Ga₂Na₂OSe₃ (space group C2, No. 5), -0.5% uniaxial strain along [010] | GGA-PBEsol | elastic strain energy 0.072 meV atom⁻¹ | applied uniaxial stress (σ > 0 for tension) -0.205 GPa
V-Ir compound VIr₅ (space group P4/mmm, No. 123) | GGA-PBEsol | V/N 14 Å³ per atom
Hg₂Cd₃Se₄Te (space group Cm, No. 8) | r²SCAN | cell parameter a 22.91 Å | unit cell dimension b 4.420 Å | lattice constant c 6.210 Å | mass density 6.483 g/cm^3 | ⟨dNN⟩ 2.675 Å | interaxial angle β in the conventional cell 105.7 degrees
SnGeS₄ (space group I-4, No. 82) | GGA-PBEsol | V/N 26 Å³ per atom